Simulation summary

transition-state theory on r²SCAN+rVV10 gives the reaction B-O + H2 → B-H + H-O of one molecule with one B-O bond in borophosphosilicate glass (BPSG) with 3 B and 2 P atoms per 14 Si atoms (Si₂₈B₆P₄O₇₅ cell) (at a single typical bond 1.37 Å long, where the attacked boron has 3 B–O bonds and the leaving oxygen has 1 O–B and 1 O–Si bonds 138° apart) (remark: not checked against measurements; the glass is a bond-switching model; may be several orders of magnitude too high; no tunnelling or back reaction) a lg k at 25 °C (rate constant k in s⁻¹, reactant molecule already beside the bond) of -27.1 and a log10 of the number of reactions per bond per second at 25 °C when equilibrated with the gas at 1 bar of -31.0.